With GGA-PBEsol, we obtain for an atomically thin sheet of PtTe2 (+2.25% uniaxial strain along the shortest lattice vector, other dimensions fixed) a theoretical lowest direct bandgap of 0.891 eV.
With GGA-PBEsol, we obtain for HfSn3O8 [Pmmm] (at 4.5 GPa) an a of 3.526 angstrom, a unit cell dimension b of 5.038 angstrom, a c lattice constant of 7.197 angstrom, a mass per unit volume of 8.604 g/cm³, a mean distance to the closest neighbouring atom of 2.170 angstrom and a shortest O nearest-neighbour distance of 2.169 angstrom.
Calculations on Sc2YN3 [C2/m, no. 12] with PET-MAD-S 1.6 (machine-learned potential) yield a bulk modulus B_0 of 167 GPa.
With PBE+D3(BJ), we obtain for diamond (C) a G_H of 528.4 GPa, a VRH Young's modulus of 1134 GPa, a stiffness matrix element C11 of 1066 GPa, a stiffness matrix element C12 of 132.0 GPa and a stiffness matrix element C44 of 573.7 GPa. When it is measured, the shear modulus is 530 GPa (diamond), the Young's modulus is 1200 GPa (diamond, approximate value), the C11 is 1040 GPa (diamond, single crystal, 298 K), the C12 is 124 GPa (diamond, single crystal, 298 K) and the C44 is 576 GPa (diamond, 300 K).
With GGA-PBE, we obtain for V2HfCN2 [P3m1] an average volume per atom of 9.9 Å^3/atom.
With r²SCAN, we obtain for LiLaV2O7 [I-4m2, no. 119] a directionally averaged hole effective mass (harmonic mean) of 1.342 m0.
With GGA-PBE, we obtain for ordered Al0.75In0.25As [P-43m, no. 215] (+1% axial strain along [110] at fixed cross-section) (remark: doubtful) a direction-averaged optical dielectric constant of 10.98 and an isotropically averaged refractive index n(λ → ∞) of 3.314.
Calculations on Pb2SnTiO6 [I4/m] (+2% biaxial strain in the (100) plane) with GGA-PBE yield a c lattice constant of 8.328 angstrom, a mass per unit volume of 8.312 g/cm³, a mean distance to the closest neighbouring atom of 2.135 angstrom, a shortest Sn nearest-neighbour distance of 2.088 angstrom, a maximum first-shell Sn–neighbour separation r_max of 2.130 angstrom and a relative change in the (100) interplanar spacing of -1.676 %.
Calculations on ScSnGeSbSe5 [P3m1, no. 156] ((0001) biaxial strain, ε = +1%) with r²SCAN0 (remark: doubtful: it includes the strain energy of another functional's geometry) yield a strain energy of 6.820 meV atom⁻¹.
Calculations on Ta2Nb2CN3 [P3m1, no. 156] with PET-OMat-S (machine-learned potential) yield a G_H of 162.6 GPa, a VRH Young's modulus of 417.3 GPa, a stiffness matrix element C11 of 548.9 GPa, a stiffness matrix element C12 of 218.4 GPa, a stiffness matrix element C13 of 196.6 GPa and a stiffness matrix element C33 of 568.3 GPa.
With GLLB-SC, we obtain for Sr2HfTiO6 [P4/mmm, no. 123] (remark: doubtful) a directionally averaged hole effective mass (harmonic mean) of 1.502 m0.
With GGA-PBE, we obtain for Pb3STe2 [I4/mmm, no. 139] (+2.4% [001] uniaxial strain) an average volume per atom of 33.8 Å^3/atom.
With GGA-PBEsol, we obtain for Co3Ag [I4/mmm, no. 139] (ferromagnetically ordered) a density of states within about 0.4 eV of the Fermi energy of 1.248 states/eV per atom, a spin polarization near E_F of -75.32 % and a largest on-site spin moment of 1.790 Bohr magnetons.
With PET-OMat-S (machine-learned potential), we obtain for CaCdGeSe3 [P-6, no. 174] (remark: without LO-TO splitting) a maximum zone-center phonon frequency (no LO-TO splitting) of 169 cm^-1.
Calculations on corundum (Al2O3) ((0001) biaxial strain, ε = -1.2%) with optB88-vdW yield a theoretical energy band gap of 6.13 eV. When unstrained Al2O3 (α, R-3c) is measured, the band gap is 8.8 eV (direct).
With GGA-PBE, we obtain for Li5TaO5 [C2/m, no. 12] (remark: doubtful) a CBM effective mass of 0.97 m0.
Calculations on ZrNbO4 [P-4m2, no. 115] with MACE-MPA-0 (machine-learned potential) yield a stiffness matrix element C11 of 314.8 GPa, a stiffness matrix element C12 of 225.0 GPa, a stiffness matrix element C13 of 83.53 GPa, a stiffness matrix element C33 of 280.6 GPa and a stiffness matrix element C44 of -35.78 GPa.
Calculations on In6PAs5 [Pm] (+1.5% shear strain between [001] and [100]) with r²SCAN yield a theoretical lowest direct bandgap of 0.189 eV.
Calculations on Ti2CN [R-3m, no. 166] ((0001) biaxial strain, ε = +3%) with PET-OMAD-S (machine-learned potential) yield a strain energy of 26.22 meV atom⁻¹ and a mean in-plane normal stress in the tension-positive convention of 13.99 GPa.
Calculations on ordered Sn0.5Si0.5O2 [Cmmm, no. 65] (ε_biax = -1.5% in the (001) plane, all other strains zero) with HSE06 yield a theoretical lowest direct bandgap of 4.449 eV.
With GGA-PBEsol, we obtain for TiPtSi2 [Pmmm, no. 47] (-3.6% [010] uniaxial strain) a maximum first-shell Si–neighbour separation r_max of 2.844 angstrom and a strain averaged over the two transverse directions of 1.990 %.
With GGA-PBEsol, we obtain for BaSi [Cmcm, no. 63] a density of states within about 0.2 eV of the Fermi energy of 0.345 states/eV per atom.
Calculations on InGaS2 [P-6m2] with PBE+D3 yield a lowest q = 0 optical phonon frequency ν_opt (minus sign if imaginary) of 44.66 cm^-1.
With r²SCAN+rVV10, we obtain for TaMoSe2Te2 [P-6m2, no. 187] a density of states within about 0.2 eV of the Fermi energy of 0.737 states/eV per atom.